First-principles data

When thallium indium chloride (TlInCl2) [P21/m] is calculated with r2SCAN+rVV10, the energy relative to competing phases is 28 meV per atom.
When yttrium zirconium sulfide (YZr2S3) [P63/mmc] is calculated with a learned potential, which relaxed it where DFT didn't, the equilibrium volume predicted by a machine-learned interatomic potential is 18.37 Å³ per atom, the ML-potential formation energy at its own relaxed geometry is -1.859 eV atom⁻¹ and the energy above hull after MLIP-only relaxation is 162 meV per atom.